Simulation summary

a free-standing (100) slab of polar orthorhombic (Pca21) HfO$_2$ with 6 cation layers (polar axis c, 1×2 cell, bare, doped with 1 Al for Hf and 1 interstitial H per 51 Å² cell, dopants in the outermost cation layer) was studied in LDA on r2SCAN+rVV10 geometries (remark: the same calculation in r2SCAN+rVV10 missed its lab check; the doped film is only metastable; the doped film is only metastable with the dopants in the middle), where its Al segregation energy ΔE$_{seg}$ (mid-film reference, negative when energetically preferred) equals -1.630 eV per Al.